Computed values

According to r2SCAN, scheelite gadolinium orthotantalate has a maximum spin magnetic moment on a single atom of 6.940 μ_B.

At the WC level, Zn₂SrO₃ (space group Immm, no. 71) shows a computed E_g^dir of 1.889 eV.